Task: estimate the r2SCAN+rVV10 with PBEsol's Born charges and ε∞ result for Be-alloyed rock-salt MgO containing 4 Be in place of Mg per 16 formula units (one quasi-random cell, (001) film clamped to the lattice of VN, space group P1, pseudocubic axes a ≤ b, single domain at 0 K and fixed strain) (remark: this method missed its lab check; r2SCAN+rVV10 misses the rise in permittivity seen in real (Be,Mg)O films).
Answer: mean static dielectric constant ε_0 9.67, static out-of-plane permittivity 11.2, static relative permittivity along the a axis 8.60, static κ along the b axis 9.13 and static dielectric constant along c 11.3

Q: What does HSE06 on r2SCAN geometries give for a Ga atom (bonded to 4 O at 1.83 to 1.91 Å) in amorphous InGaZnO₄ generated with a cooling rate of 3 K/ps (non-defective cell, melt-quench realization 3) (remark: such values missed their lab check; a learned potential made the glass)?
A: The ⁷¹Ga quadrupolar coupling constant C_Q is -10.9 MHz.

Task: estimate the LDA result for the polar Pca2₁ phase of HfO₂ with 3.12 cat.% Lu and 3.12 cat.% Nb (no applied stress, one SQS realization with cell contents Hf₃₀LuNbO₆₄).
Answer: mean static k value at fixed strain 21.5, ε_aa(0) at fixed strain, a being the long axis 19.4, static dielectric constant along b at fixed strain 23.9 and ε_33^S (static, polar axis c) 21.2

Q: What does LAK on r2SCAN geometries give for a Ga atom (neighbours O at 1.87, 1.90, 1.91 and 2.18 Å; H at 1.63 Å; nearest metal Zn at 2.98 Å; 1.63 Å from the defect) at an O vacancy holding one H (charge -1; as H on metal; the missing O was bonded to 3 In and 1 Ga; nearest metals Ga at 1.7 Å, In at 2.4 Å, In at 2.6 Å, In at 2.9 Å and In at 3.4 Å) in amorphous phase of In-Ga-Zn-O with 3:1:1 cation stoichiometry (remark: such values missed their lab check; a learned potential made the glass; it may ionize in a larger cell; metals trap two of the electrons, and in HSE06 such forms are almost never as stable as charge +1; includes a lasting rearrangement of the glass)?
A: The ⁷¹Ga quadrupolar coupling constant C_Q is -12.9 MHz and the asymmetry parameter η of the electric field gradient tensor is 0.08.

Task: estimate the r²SCAN result for an O atom (bonded to 2 In and 1 Zn; to 2 In and 2 Zn without the defect; 2.75 Å from the defect) at interstitial H (charge +1; as a hydroxyl; nearest metals Zn at 2.3 Å, Zn at 2.4 Å, In at 2.6 Å, In at 2.6 Å and In at 2.8 Å) in amorphous phase of In-Ga-Zn-O with 3:1:2 cation stoichiometry (remark: such values missed their lab check; a learned potential made the glass).
Answer: ¹⁷O C_Q 4.19 MHz and asymmetry parameter η of the electric field gradient tensor 0.55

Q: What does r2SCAN+rVV10 give for La,Ti-codoped polar orthorhombic (Pca2_1) HfO₂ with La on 12.5% and Ti on 6.25% of the cation sites and compensating vacancies on 3.12% of the O sites (at zero stress, single quasirandom Hf₂₆La₄Ti₂O₆₂ supercell without domain walls, tensor axes: 1 long axis, 3 along P (P = 0 in fluorite)) (remark: not checked against measurements; the polar phase is strongly distorted; functionals disagree widely)?
A: The piezoelectric strain coefficient d33,f of a laterally clamped film, along c is -3.31 pm/V.

Task: estimate the rev-vdW-DF2 result for atomic Br adsorbed on bare CoSi2(111), ending in a Si-Co-Si trilayer (coverage 0.91 per nm²).
Answer: shortest Br_ads–Co_surf bond distance 2.53 Å

Task: estimate the rev-vdW-DF2 on r2SCAN+rVV10 geometries result for one H2 molecule in OSG (SiCOH) with one methyl group per Si atom (modeled as Si₂₂C₂₂O₃₃H₆₆) (most favorable site in one cell, center to nearest glass atom 2.46 Å before insertion, shortest contact after insertion 2.63 Å for H–H) (remark: not checked against measurements; the glass is a bond-switching model).
Answer: ΔE_sol (free gas → dissolved state, negative if exothermic) -0.12 eV

Q: What does r2SCAN-D4//PBE0-D3(BJ) give for the gas-phase reaction Sc(nPr)3 → ScH(nPr)2 + propene (remark: not checked against measurements; the saddle lies below the separated products)?
A: The one-step activation enthalpy at 298 K is 71.2 kJ mol⁻¹.

Q: What does r²SCAN give for H_i in a-In-Ga-Zn-O (In:Ga:Zn = 2:2:1) (+1 charge state, Ga–OH–Zn hydroxyl, d(Ga–O) = 1.89 Å, d(Zn–O) = 2.15 Å, d(H···O) = 2.38 Å to the next O) (remark: a learned potential made the glass; this method's wavenumbers just missed their lab check)?
A: The harmonic vibrational frequency of the O-H stretch is 3728 cm-1, the O–H bond length is 0.967 Å and the Bader charge of the hydrogen atom is 0.58 e.

Task: estimate the HSE06 on r2SCAN geometries result for a Ga atom (bonded to 4 O at 1.83 to 1.91 Å) in amorphous phase of In-Ga-Zn-O with 5:1:6 cation stoichiometry (non-defective cell, melt-quench realization 1) (remark: such values missed their lab check; a learned potential made the glass).
Answer: ⁷¹Ga quadrupolar coupling constant C_Q 19.2 MHz

Q: What does r2SCAN+rVV10//rev-vdW-DF2 give for the reaction RuCl2(CO)3(g) + CH3OH(g) → Ru(s) + HCHO(g) + 3 CO(g) + 2 HCl(g) (remark: this method missed its lab check, putting depositions too far uphill)?
A: The E_elec(products) − E_elec(reactants) is 3.76 eV, the free energy change of the reaction at 200 °C, 1 bar of each gas is 0.75 eV, the free energy change of the reaction at 300 °C, 1 bar of each gas is 0.21 eV and the free energy change of the reaction at 400 °C, 1 bar of each gas is -0.32 eV.

Task: estimate the LC-ωPBE-D3(BJ)/SMD//B3LYP-D4 result for P–O bond cleavage by H2O in the PSG cluster model PO(OH)₂-OPO(OH)₂ in aqueous solution (3 additional explicit water molecules, pure water, direct pathway without an adduct) (remark: this method missed its lab check; the change with temperature is unreliable).
Answer: log10 of the per-bond transition state theory rate in s⁻¹ at 80 °C in pure H2O -2.3 and log10 of the per-bond transition state theory rate in s⁻¹ at 160 °C in pure H2O 0.5

Q: What does PBEsol ΔSCF on r2SCAN geometries give for the Ag_Zr defect in monoclinic zirconia (space group P2₁/c) (charge -1, atom: Ag with 4 O at 1.96 to 2.04 Å, part of the defect) (remark: such values missed their lab check, which had only other elements; less sure, as charge may have moved towards the hole)?
A: The Ag 3d BE shift referenced to the silver-on-zirconium defect with charge -3 is 3.69 eV.

Q: What does r2SCAN+rVV10 give for initially bare TiN(100), after replacing 2.8 N per nm² by 3 F each (0.71 nm² cell) (remark: a rebuilt layer, which a real surface needn't reach)?
A: The mean net atomic charge (Bader) before modification, surface Ti that gains 1 added F neighbours is 1.82 e, the q_Ti from Bader analysis, averaged over surface Ti with 1 bonded added F, after modification is 1.83 e, the avg. Ti-N back bond length, surface before modification, intact bonds, surface Ti with 1 added F is 2.098 Å and the mean Ti–N back-bond length after modification, intact back bonds of surface Ti bonded to 1 added F is 2.072 Å.

Task: estimate the HSE06 on r2SCAN geometries result for an O atom (bonded to 3 In and 1 Zn; 2.69 Å from the defect) at an O vacancy (charge +2; the missing O was bonded to 3 In; nearest metals In at 2.2 Å, In at 2.9 Å, In at 3.0 Å, Zn at 3.1 Å and Ga at 3.6 Å) in amorphous phase of In-Ga-Zn-O with 2:1:2 cation stoichiometry (remark: such values missed their lab check; a learned potential made the glass).
Answer: ¹⁷O C_Q 3.28 MHz

Task: estimate the LAK on r2SCAN geometries result for an O atom (neighbours Ga at 1.80 Å (which has 4 O), Zn at 1.94 Å (5 O), Zn at 1.95 Å (4 O); 2.33 Å from the defect) at interstitial H (charge 0; as H on metal; nearest metals Zn at 1.9 Å, Zn at 2.5 Å, Ga at 2.5 Å, Zn at 2.7 Å and Ga at 3.0 Å) in amorphous phase of In-Ga-Zn-O with 1:3:2 cation stoichiometry (remark: a learned potential made the glass; the structure isn't a minimum in HSE06; this form is never the stable one in HSE06).
Answer: ¹⁷O isotropic hyperfine coupling constant -31.1 MHz, ¹⁷O HFC tensor principal value of least magnitude -10.7 MHz, oxygen-17 principal hyperfine parameter A of intermediate magnitude -11.3 MHz and principal ¹⁷O HFCC (largest in magnitude) -71.2 MHz

Q: What does a collision-limit estimate on ωB97M-V//PBE0-D3(BJ) give for the gas-phase reaction SnH3Cl → SnH3 + Cl (remark: not checked against measurements)?
A: The upper-bound log10 k(p→∞) at 200 °C, with k in s⁻¹ is -26.3, the upper-bound log10 k(p→∞) at 300 °C, with k in s⁻¹ is -18.8 and the upper-bound log10 k(p→∞) at 400 °C, with k in s⁻¹ is -13.6.

Q: What does detailed balance with unit sticking on r2SCAN+rVV10//rev-vdW-DF2 give for Rh(EtCp)(cod) adsorbed on Rh(111) (cod: 1,5-cyclooctadiene) (remark: the same calculation in rev-vdW-DF2 missed its lab check on binding energies; the slab's lower magnetic state isn't used)?
A: The base-10 logarithm of the desorption rate constant in s⁻¹ at 200 °C is -3.0, the base-10 logarithm of the desorption rate constant in s⁻¹ at 300 °C is 0.5 and the base-10 logarithm of the desorption rate constant in s⁻¹ at 400 °C is 3.0.

Q: What does HSE06 at r2SCAN's lattice give for the C_O defect in baddeleyite-type hafnium oxide (charge +4, at a 3-fold site of O, C1 symmetry, local vibrational mode: the highest of 3, mainly a stretch of O-C) (remark: its lab check passed, but had no case like this)?
A: The harmonic vibrational frequency is 1371 cm-1.

Q: What does r2SCAN+rVV10 give for wz-Al₀.₇₅Sc₀.₂₅N with a cation-site Ga concentration of 33.3% (no applied stress, one SQS realization with cell contents Al₂₀Ga₁₆Sc₁₂N₄₈)?
A: The V per cation is 23.14 Å³, the c-to-a ratio is 1.574 and the ū (cell-averaged internal parameter) is 0.3865.

Task: estimate the HSE06 on r2SCAN+rVV10 geometries result for a 5-layer stack of WSe2 in AbA BcB CaC BcB CbC stacking (stacking order: bottom → top, anions: uppercase) (remark: not checked against measurements).
Answer: conduction band edge at a fraction 0.53 of the path from Γ to K with respect to the vacuum level above the slab -3.589 eV, CBM weight on layer 1 from the bottom 11 %, CBM weight on layer 2 from the bottom 22 %, CBM weight on layer 3 from the bottom 24 %, CBM weight on layer 4 from the bottom 29 % and CBM weight on layer 5 from the bottom 14 %

Task: estimate the r²SCAN result for Cl-for-W substitution at the (103)[010] symmetric tilt grain boundary in WSi₂ with the C11b structure (area per solute atom of 1.00 nm²) (remark: not checked against measurements; a lower, rearranged form isn't counted).
Answer: effect of solute on work of separation, per solute atom, Rice-Wang (positive = cohesion-enhancing, negative = embrittling), without solute rearrangement to other surface sites -6.04 eV, Δ(2γ_int), solute left at its as-cleaved site -0.97 J/m2 and surface segregation energy from a substitutional site in bulk WSi₂, solute left at its as-cleaved site (negative if bound) -7.36 eV

Task: estimate the RPBE//r2SCAN+rVV10 result for initially bare rutile SnO2(110), after adsorbing 7.0 HCl per nm² (1.29 nm² cell) (remark: a rebuilt layer, which a real surface needn't reach; sensitive to the slab's thickness).
Answer: ΔE_vac vs. the unmodified surface (referenced to the potential deep in the slab) 0.47 eV